First-principles data

YCu2ScS4 [P2/m]
functional: an optimally tuned hybrid with spin-orbit coupling
computed band-gap energy: 2.36 eV

GeV2O7 [P-421m]
functional: HSE06 hybrid DFT
computed band-gap energy: 4.77 eV